Computed values

1. orthorhombic GdAlO3: r2SCAN+D3 (remark: in its own antiferromagnetic order) magnetization M 0.00 μ_B/atom
2. D03 Fe3Si: vdW-DF3-opt2 magnetization M 1.22 μ_B/atom; vs measured: saturation moment per atom 1.15 μB (D0_3, polycrystal, 300 K, MPMS magnetometry)